Computed values

1. amorphous In-Zn oxide (In:Zn = 1:3), O atom (of those within 4 Å) whose 1s level changes most at interstitial H (charge -1): LAK on r2SCAN geometries (remark: such values missed their lab check; a learned potential made the glass; some sites may ionize in a larger cell; some sites aren't minima in HSE06; some sites include a lasting rearrangement of the glass; most sites probably have a lower form) mean magnitude of the nuclear quadrupole coupling constant C_Q of ¹⁷O over the 5 sites bonded to 4 Zn 2.73 MHz